First-principles data

Calculations on Be4MgTe5 (space group No. 36) with r2SCAN+rVV10 yield a D_calc of 4.77 g/cm3, a ΔE vs. competing phases of 35 meV atom⁻¹ and an atomisation energy per atom of 3.53 eV per atom.
With r2SCAN, we obtain for TaTiP2 (space group No. 166) a D_calc of 7.37 g/cm3, a ΔE vs. competing phases of 588 meV atom⁻¹, an atomisation energy per atom of 5.44 eV per atom and a density of states at the Fermi energy of 0.35 per eV per atom.
With r2SCAN, we obtain for TiAlYCaO6 (space group No. 4) a D_calc of 4.67 g/cm3, a ΔE vs. competing phases of 3 meV atom⁻¹ and an atomisation energy per atom of 6.69 eV per atom.
With r2SCAN, we obtain for Ba2Nb2TeO10 (space group Pbca) a D_calc of 5.49 g/cm3, a ΔE vs. competing phases of -34 meV atom⁻¹ and an atomisation energy per atom of 5.86 eV per atom.
With r2SCAN, we obtain for Hf2Ta4C5 (space group R-3m) a D_calc of 13.99 g/cm3, a ΔE vs. competing phases of 22 meV atom⁻¹, an atomisation energy per atom of 8.36 eV per atom and a density of states at the Fermi energy of 0.28 per eV per atom.
With r2SCAN, we obtain for Y4GaO10As (space group No. 9) a D_calc of 4.80 g/cm3, a ΔE vs. competing phases of 57 meV atom⁻¹ and an atomisation energy per atom of 6.25 eV per atom.
Calculations on Na7Y2P7O24 (space group No. 13) with r2SCAN yield a D_calc of 2.95 g/cm3, a ΔE vs. competing phases of 9 meV atom⁻¹ and an atomisation energy per atom of 5.36 eV per atom.
With r2SCAN, we obtain for Mg6In2N (space group P4/mmm) a D_calc of 3.79 g/cm3, a ΔE vs. competing phases of 37 meV atom⁻¹, an atomisation energy per atom of 2.52 eV per atom and a density of states at the Fermi energy of 0.29 per eV per atom.
Calculations on VNb3O10 (space group No. 81) with r2SCAN yield a D_calc of 4.29 g/cm3, a ΔE vs. competing phases of 39 meV atom⁻¹ and an atomisation energy per atom of 6.51 eV per atom.
With r2SCAN, we obtain for Ba3Pt2O7 (space group Cc) a D_calc of 7.80 g/cm3, a ΔE vs. competing phases of 85 meV atom⁻¹, an atomisation energy per atom of 4.96 eV per atom and a density of states at the Fermi energy of 0.23 per eV per atom. In the lab, Ba3Pt2O7 (hexagonal, P-62c) shows a density of 7.99 g/cm³.
With r2SCAN+rVV10, we obtain for Al2CaTe4 (space group No. 166) a D_calc of 4.39 g/cm3, a ΔE vs. competing phases of 68 meV atom⁻¹ and an atomisation energy per atom of 3.67 eV per atom.
With r2SCAN, we obtain for Al5CuV2 (space group No. 123) a D_calc of 4.36 g/cm3, a ΔE vs. competing phases of 100 meV atom⁻¹, an atomisation energy per atom of 4.12 eV per atom and a density of states at the Fermi energy of 0.47 per eV per atom.
With r2SCAN, we obtain for Pm31CaN31S (space group No. 107) a D_calc of 7.74 g/cm3.
Calculations on AcI3 (space group No. 194) with r2SCAN+rVV10 yield a D_calc of 4.76 g/cm3, a ΔE vs. competing phases of 172 meV atom⁻¹ and an atomisation energy per atom of 3.72 eV per atom.
With r2SCAN, we obtain for Al3Ac (space group No. 194) a D_calc of 5.23 g/cm3, a ΔE vs. competing phases of -16 meV atom⁻¹, an atomisation energy per atom of 3.98 eV per atom and a density of states at the Fermi energy of 0.36 per eV per atom.
Calculations on BaSiP2 (space group I-42d) with r2SCAN yield a D_calc of 3.82 g/cm3 and an atomisation energy per atom of 4.22 eV per atom.